Simulation summary

K2IrBr2F4 (space group C2/m, No. 12) was studied in r²SCAN, where its E_above_hull equals 21 meV per atom, its E_coh per atom equals 3.63 eV per atom, its density ρ equals 4.19 g/cm3 and its DFT+SOC formation energy equals -1.979 eV per atom.

Within r2SCAN+rVV10, C4H3Br3N2 (space group P-1, No. 2) is found to have an E_above_hull of 306 meV per atom, an E_coh per atom of 4.26 eV per atom and a density ρ of 2.88 g/cm3.